Simulation summary

DFT (PBEsol) predicts that Ba2ScAsS2O4 [I4/mmm] (remark: doubtful: the cell and its end members may not have kept one structure) has an E_mix (ref. Ba2ScAsO6 and Ba2ScAsS6, both Fm-3m) of 245.0 meV per atom.